* Ga2 Ni1 Y1 [Cmcm], isolated Sn solute atom: r²SCAN (remark: it replaces Ga) heat of solution at saturation 0.13 eV, change of volume 6.8 Å³ per solute atom
* Fe6 Ge5 [C2/m], dilute B substituting for Ge: r²SCAN heat of solution at saturation 1.00 eV, change of volume -4.6 Å³ per solute atom, solute moment -0.2 μB
* Pb3 S1 Zr5 [P6₃/mcm], isolated In solute atom: r²SCAN (remark: it replaces Pb) heat of solution at saturation -0.16 eV, change of volume -1.5 Å³ per solute atom
* Rh2Al5 [P63/mmc], dilute Au solute: r²SCAN (remark: it replaces Rh) heat of solution at saturation 0.84 eV, change of volume 5.2 Å³ per solute atom
* LiTbGe [P-62m], dilute As solute: r²SCAN (remark: it replaces Ge) heat of solution at saturation -0.09 eV, change of volume -2.6 Å³ per solute atom
* Ruddlesden-Popper Sr₂IrO₄, dilute B substituting for O: r²SCAN heat of solution at saturation 6.22 eV, change of volume 5.4 Å³ per solute atom
* MoP [P-6m2], dilute Al solute: r²SCAN (remark: it replaces P) heat of solution at saturation 1.01 eV, change of volume 3.0 Å³ per solute atom
* α-SnO [P4/nmm], dilute N substituting for O: r²SCAN+rVV10 heat of solution at saturation 0.34 eV, change of volume -5.1 Å³ per solute atom
* C1 Mo2 [P3̄1m], dilute Ta substituting for Mo: r²SCAN heat of solution at saturation 0.13 eV, change of volume 1.9 Å³ per solute atom
* CaF2-type CoSi₂, isolated Zr solute atom: r²SCAN (remark: it replaces Si) heat of solution at saturation 2.42 eV, change of volume 12.6 Å³ per solute atom
* C49 ZrSi₂, isolated Ir solute atom: r²SCAN (remark: it replaces Si) heat of solution at saturation 1.72 eV, change of volume 1.4 Å³ per solute atom
* B2 Nb3 [P4/mbm], dilute Zr substituting for Nb: r²SCAN heat of solution at saturation 0.31 eV, change of volume 3.4 Å³ per solute atom